Computed values

Rb2AgAlCl6 in Fm-3m, No. 225 / DFT-r2SCAN / calculated energy band gap: 2.88 eV
BaSr2Sc4O9 in R-3m, No. 166 / DFT-HSE06 / calculated energy band gap: 4.19 eV
YMg5 in P6/mmm, No. 191 / DFT-HSE06 / calculated energy band gap: 0.00 eV
CuAuGaBO4 in I-4 / DFT-r2SCAN / calculated energy band gap: 0.00 eV